1. Cl⁺ fragment ion production via e⁻ + CuCl(CO) → Cu(CO) + Cl⁺ + 2e⁻ in the gas phase: CCSD(T)//ωB97X-D3(BJ) (remark: not checked against measurements) thermochemical threshold at 0 K 18.11 eV
2. CCHCHCHCO* → CHCHCHC* + CO* on Ni(111): RPBE//rev-vdW-DF2 (remark: not checked against measurements) energy change of the surface reaction, each species adsorbed on its own -0.74 eV